Calculated properties

We ran r2SCAN+rVV10 on the reaction [C2H3O2]* + MoCl5 → Cl* + [C2H3O2]MoCl4* at a full inhibitor layer of acetic acid (bound by AcOH + OH* → C2H3O2* + H2O; 4.1 per nm²), less one molecule per cell, on amorphous TiO2 with 4.1 OH per 100 Å² of surface (1.46 nm² cell) (remark: an unconfirmed saddle; one patch of a glass that a learned potential made; other bonds change too) and found that its d(Mo–O) of the reacting pair at the TS is 2.23 Å, its d(Cl–Ti) of the reacting pair at the TS is 2.32 Å, its d(Mo–Cl) of the reacting pair at the TS is 3.13 Å and its d(O–Ti) of the reacting pair at the TS is 2.40 Å.